First-principles data

formula; space group; system; theory; result
AgCa₄Mg₃Sr₄; P1; -; PET-OMat-S (machine-learned potential); bulk modulus 18 GPa
PdPtScZn; I4̄m2; -; OFR2; density of states within about 0.4 eV of the Fermi level 0.408 states/eV per atom
PtSSe; R3̄m; -; rVV10; formation energy -0.39 eV/atom
Al₄AsP₃; P4̄m2; silicon substitutional on aluminum (next to 4 P), 1 out of 16; HSE; "theoretical widest gap near the Fermi level 1.928 eV; theoretical gap between filled and empty levels 0.000 eV"